Compound & Space group & System & Method & Remark & a_iso(²⁷Al) [MHz] & ²⁷Al anisotropic hyperfine constant b (A∥ = a + 2b) [MHz] \\
\hline
theta-aluminum(III) oxide & - & point defect V_Al, charge -2, spin 1/2, on the Al site with 4 O at a mean 1.77 Å, about Cs symmetry, nucleus: Al with 6 O at 1.80 to 2.09 Å, part of the defect, 6.34 Å from the atom with the most spin & PBEsol on HSE06 geometries & the isotropic part lacks core polarization & -1.24 & 0.07 \\
wurtzite AlN & P63mc & As on Al's site, charge +1, spin 1/2, about Cs symmetry, nucleus: Al with 4 N at 1.88 to 1.90 Å, 4.68 Å from the atom with the most spin, mean of 2 alike & PBEsol on HSE06 geometries & this charge is never the stable one; rough, as it's sensitive to the k-mesh; the isotropic part lacks core polarization & 10.0 & 0.33 \\
α-quartz silicon(IV) oxide & - & point defect Al_Si, charge 0, spin 1/2, about C1 symmetry, nucleus: Al with 4 O at 1.69 to 1.83 Å, part of the defect, 1.83 Å from the atom with the most spin & r²SCAN on HSE06 geometries & HSE06, which gave the structure, may spread the hole too far; the isotropic part lacks core polarization & -25.3 & 0.36 \\
wurtzite gallium mononitride & - & Al_Ga-V_Ga pair, charge -1, spin 1, about C1 symmetry, nucleus: Al with 4 N at 1.80 to 1.92 Å, part of the defect, 3.87 Å from the atom with the most spin & DD-PBE0 on HSE06 geometries & the isotropic part lacks core polarization & -1.95 & 0.20 \\
InGaZnO4 (indium gallium zinc oxide) & P2/m, no. 10 & Al_Ga-F_i pair, Ga and Zn ordered in rows, charge +2, spin 3/2, about C1 symmetry, nucleus: Al with 5 O at 1.82 to 1.96 Å and 1 F at 1.84 Å, part of the defect, 1.96 Å from the atom with the most spin & PBEsol on HSE06 geometries & the isotropic part lacks core polarization & -7.67 & 0.42 \\